CrMnO3 (Im-3) by DFT-r2SCAN => net magnetic moment μ 0.90 Bohr magnetons per atom